Computed values

When As4Ca3Si2 (C2/c) is calculated with r2SCAN meta-GGA, the shear modulus is 36.3 GPa, the Young's modulus is 88.2 GPa, the Poisson ratio is 0.22, the density is 3.65 g/cm³, the hydrostatic bulk modulus is 51.7 GPa and the universal anisotropy index is 0.27.